Calculated properties

IrSr2, film with its surfaces parallel to the (110) planes, roughly 8 angstroms thick | HISS | work function 2.79 eV
(11-20) BN2Sc surface (space group No. 156), film 6.1 angstroms in thickness | vdW-DF-cx | ionization energy 2.60 eV